Simulation summary

Within DD-PBE0 on HSE06 geometries, gallium on the arsenic site (GaAs) in ZB gallium arsenide (charge -1, spin 1/2, about C3v symmetry, nucleus: As with 4 Ga at 2.45 Å, 7.96 Å from the atom with the most spin, mean of 3 alike) (remark: rough, as it's sensitive to the k-mesh) is found to have a ⁷⁵As nuclear quadrupole coupling constant of -6.44 MHz.